Computed values

Re2Co3Al (space group Cmmm), no spin; DFT-r2SCAN; ρ 13.11 g/cm^3; cohesive energy Ec 5.40 eV per atom; DOS at EF 0.654 per eV per atom
S3Sr2Zn (space group Pnma, No. 62); DFT-HSE06; calculated smallest valence-to-conduction band separation at the same k-point 3.34 eV
Ni3Ti2Zn (space group P-3m1, No. 164), (11-20) slab, non-spin-polarized; DFT-PBEsol; work function φ 4.28 eV
CuSn3Zr5 (space group P63/mcm, No. 193), (10-10) slab; DFT-r2SCAN; work function φ 4.32 eV
hexagonal Co2Ge (space group P63/mmc); DFT-r2SCAN; maximum local magnetic moment 1.57 μ_B; saturation magnetic polarisation Js 0.00 T; absolute value of the spin polarization at EF 0.00 %; E(lowest non-FM order) − E(FM) -40 meV per magnetic atom
Ge6Y5 (space group Cmmm, No. 65); r2SCAN+rVV10; atomic volume 22.1 A^3/atom
Fe3Si2O8 (space group P21/c); PBEsol+DMFT at 600 K, paramagnetic (remark: probably too wide); paramagnetic DFT+DMFT gap 4.4 eV
CTeY2 (space group R-3m, No. 166); the RPA on the bulk modulus (on r2SCAN's orbitals); random phase approximation (RPA) bulk modulus B 86 GPa
melilite-type Be2Gd2GeO7; DFT-r2SCAN; shear elastic modulus 86 GPa; elastic modulus (E) 219 GPa
magnesium hafnate (space group R3c, No. 161); DD-r2SCANH with spin-orbit coupling; calculated band-gap energy 8.14 eV
calcium thioaluminate (space group Fddd, No. 70); DFT-r2SCAN; ρ 2.41 g/cm^3; energy relative to competing phases -47 meV per atom; cohesive energy Ec 4.65 eV per atom
H6LiMnRb2 (space group P-3m1, No. 164), (10-10) slab; DFT-r2SCAN; surface energy 0.24 J/m^2
O4TiV2 (space group Fd-3m, No. 227), start: r²SCAN; G0W0 from r2SCAN; G₀W₀(r²SCAN) bandgap 1.38 eV; smallest same-spin direct gap from G0W0 on top of r²SCAN 1.44 eV; exchange splitting of the conduction band minimum from G0W0 on top of r2SCAN 0.00 eV; VBM spin splitting from G0W0 with an r2SCAN starting point 0.00 eV
Ag6F12V (space group R-3, No. 148), (21-31) slab; DFT-r2SCAN; surface energy 0.29 J/m^2
Ce2Cu2Hg (space group Cmmm, No. 65); DFT-HSE06; ρ 8.60 g/cm^3; energy relative to competing phases 23 meV per atom
ZrPt8 (space group I4/mmm), (211) surface; DFT-r2SCAN; work function φ 4.99 eV